DFT results

At the harmonic transition-state theory on RPBE//rev-vdW-DF2 level, the reaction Ru(C2H5)Cp(CO)2* + O* → Ru(CH3CH)Cp(CO)2* + OH* on Ru(0001) precovered with 5.0 O per nm² (1.59 nm² cell) (remark: may be too fast, as any rise to the separated fragments isn't counted) shows a log10(k$_f$/s⁻¹) at 200 °C, per site at unit coverages of 0.8, a log10(k$_f$/s⁻¹) at 300 °C, per site at unit coverages of 2.9 and a log10(k$_f$/s⁻¹) at 400 °C, per site at unit coverages of 4.3.

According to harmonic transition-state theory on optB88-vdW//rev-vdW-DF2, SiHCl* dissociation into SiH* and Cl* on the Si-terminated C49-TiSi$_2$(021) surface (a < c < b) (remark: the same calculation in rev-vdW-DF2 missed its lab check on barriers) has a lg(k$_{fwd}$/s⁻¹) at 200 °C of 9.7, a lg(k$_{fwd}$/s⁻¹) at 300 °C of 10.2, a lg(k$_{fwd}$/s⁻¹) at 400 °C of 10.6 and a 300 °C reverse rate constant per site at unit coverages, log10(k/s⁻¹) of 5.6.